Computed values

At the r2SCAN+rVV10 level, La₃YS₆ (R3̄) shows an occupation n_5d per La atom of 1.7, an occupation n_4f per La atom of 0.2, a lanthanum 4f band centre (filled states only, valence band top at zero) of -0.92 eV, an occupation n_4d per Y atom of 1.8, an occupation n_3p per S atom of 4.8 and a sulfur 3p band centre (filled states only, valence band top at zero) of -1.34 eV.

At the r2SCAN+rVV10 level, recoil-free γ-ray resonance absorption by antimony-121 in Cs₂CaInSb₂ (Ibam) shows a Sb isomer shift δ (vs. InSb) of 0.48 mm/s, an e²qQ for Sb of -9.43 mm/s, an electric field gradient V_zz at Sb of 21.5 ×10²¹ V/m² and an EFG asymmetry (Sb) of 0.95.